| formula | symmetry | method | number of electrons in occupied 4d states per Pd atom | EF-referenced center of mass of the occupied Pd 4d partial DOS [eV] | number of electrons in occupied 5d states per Au atom | EF-referenced center of mass of the occupied Au 5d partial DOS [eV] |
|---|---|---|---|---|---|---|
| Sr-Pd-Au compound Sr₄PdAu₂ | Cm, #8 | r²SCAN | 9.7 | -2.64 | 9.9 | -4.78 |